First-principles data

r²SCAN gives C on O's site in bixbyite In2O3 (space group Ia-3) (charge +4) (remark: such values missed their lab check, which had only other elements; metastable, as the same atoms form a lower defect) an In 3d binding energy shift from the defect-free crystal in the initial-state approximation, for one atom 3.6 Å from the defect centre (highest value of 3 site types at this distance) of 1.83 eV.